First-principles data

Compound; Case; Theory; Remark; Result
(100) germanium substrate, originally bare with buckled dimers in a p(2×2) pattern, that has taken up 3.1 × 10¹⁴ HF/cm²; recoil ejection of F from the surface, F knocked outward at 0° to the surface normal, no atom higher, 1 F-Ge bond to the substrate, 1.28 nm² supercell at 0 K; RPBE on r2SCAN geometries; the same calculation in r2SCAN missed its lab check on differences between elements' cohesive energies; frozen-atom removal energy (to take neutral F far away with every atom frozen) 4.65 eV
initially bare Mo(100), then modified (added S: 5.1 per nm²); recoil ejection of Mo from the surface, kick along the outward normal to the Mo atom, which has 9 Mo-Mo and 2 Mo-S bonds to the surface and lies 1.06 Å below the highest atom, 0.79 nm² cell at 0 K; PBEsol on r2SCAN geometries; the same calculation in r2SCAN missed its lab check on differences between elements' cohesive energies; frozen-atom removal energy (to take neutral Mo far away with every atom frozen) 8.18 eV
rearranged form of amorphous HfO2 with F, then modified (added HF: 5.0 per nm²); recoil ejection of HF from the surface, kick along the outward normal to the group HF as a whole, which has 1 F-Hf bond to the surface and whose F lies 2.49 Å below the highest atom, 1.19 nm² cell at 0 K; RPBE on r2SCAN geometries; "not checked against measurements; a learned potential made the glass"; frozen-atom removal energy (to take neutral HF far away with every atom frozen) 1.19 eV